crystal, case, method, distance between Er and its nearest neighbor As in the 0 charge state [angstrom], displacement of Er from the lattice site in charge state 0 [angstrom]
zinc-blende gallium arsenide, Er_Ga defect, DD-RSH-CAM, 2.67, 0.22